Computed values

1. IrAgCd4Al2 in R3m, No. 160: SevenNet-l3i5 (machine-learned potential) cell volume per atom 20 Å³/atom
2. BiSb3Te6 in R3m, No. 160, -1% uniaxial strain along [1-100]: PBE+D3(BJ) cell volume per atom 32 Å³/atom
3. NaBeSb in P63/mmc, -1.6% biaxial strain in the (0001) plane: r2SCAN computed lowest direct band-gap energy E_dir 1.933 eV
4. Pb3ZrTi2O9 in Pmm2, No. 25, +2% biaxial strain in the (100) plane, other dimensions held: PBE computed lowest direct band-gap energy E_dir 2.223 eV